Computed values

Sc2O2S (space group P63/mmc), +1.5% uniaxial strain along [1-100]
functional: GGA-PBEsol
average lateral strain: -0.459 %

molybdenum niobium sulfide (MoNbS4) (space group P-6m2), +2.4% biaxial strain in (0001), no Poisson relaxation
functional: PBE+D3(BJ)
remark: without LO-TO splitting
highest Γ-point phonon frequency: 429 cm^-1

intermetallic La3Sn (space group Pm-3m)
functional: GGA-PBEsol
remark: without LO-TO splitting
highest Γ-point phonon frequency: 110 cm^-1

indium sulfide (InS), nanosheet
functional: GGA-PBEsol
ionization potential: 6.41 eV

CuSn (space group P6/mmm)
functional: r2SCAN+rVV10
calculated band gap: 0.00 eV

CsCl-type MnHg, -3% (111) biaxial strain
functional: DFT-LDA
magnetic moment per atom: 0.00 μ_B/atom

hafnium zirconium molybdenum oxide (HfZrMo2O8) (space group C222)
functional: GGA-PBEsol
volume per atom: 13.4 Å^3/atom

intermetallic IrAl2 (space group Fm-3m)
functional: LDA (VWN)
mean density of states in a window of roughly ±0.2 eV centred on E_F: 0.417 states/eV per atom
mean Fermi velocity ⟨v_F⟩: 8.479 10⁵ m/s

Sc2ZnSnO6 (space group P-6m2)
functional: GGA-PBEsol
formation energy per atom: -2.45 eV per atom

Zn4S3Se (space group P3m1), +1% [0001] uniaxial strain
functional: DFT-LDA
directional harmonic mean hole mass ⟨1/m_h*⟩⁻¹: 0.354 m₀
strain energy per atom: 0.567 meV/atom
σ_uniaxial (tensile > 0): 1.262 GPa

strontium lead titanium oxide (SrPbTi2O6) (space group Pmm2), +3.6% [010] uniaxial strain
functional: SevenNet-l3i5 (machine-learned potential)
volume per atom: 12.9 Å^3/atom

Ba3Ru2O7 (space group I4/mmm)
functional: SevenNet-0 (machine-learned potential)
remark: without LO-TO splitting
highest Γ-point phonon frequency: 506 cm^-1